{"compound": "YB2C", "space_group": "Pbam", "method": "DFT-PBEsol", "lowest ω_opt(Γ) (< 0 if imaginary) [cm⁻¹]": 160.6}
{"compound": "Zr2Co2Sn", "space_group": "P4/mbm", "method": "PET-OMat-S (machine-learned potential)", "lowest ω_opt(Γ) (< 0 if imaginary) [cm⁻¹]": 94.51}
{"compound": "Cd2HgS2Te", "space_group": "I-4m2", "method": "Stillinger-Weber (force field)", "lowest ω_opt(Γ) (< 0 if imaginary) [cm⁻¹]": 70.19}
{"compound": "Sn4PtS5Se5", "space_group": "Cm", "method": "PET-OMAD-S+D3(BJ) (machine-learned potential)", "lowest ω_opt(Γ) (< 0 if imaginary) [cm⁻¹]": 34.79}
{"compound": "MgNi2H3", "space_group": "Cmce", "method": "PET-OMat-S (machine-learned potential)", "lowest ω_opt(Γ) (< 0 if imaginary) [cm⁻¹]": 75.05}
{"compound": "NaLiO2", "space_group": "P63/mmc", "method": "SevenNet-0 (machine-learned potential)", "lowest ω_opt(Γ) (< 0 if imaginary) [cm⁻¹]": 93.45}
{"compound": "Ca3Rh", "space_group": "Pnma", "method": "SevenNet-l3i5 (machine-learned potential)", "lowest ω_opt(Γ) (< 0 if imaginary) [cm⁻¹]": 33.48}
{"compound": "Sn3Ge2S5Se5", "space_group": "Cm", "method": "SevenNet-l3i5+D3(BJ) (machine-learned potential)", "lowest ω_opt(Γ) (< 0 if imaginary) [cm⁻¹]": 33.75}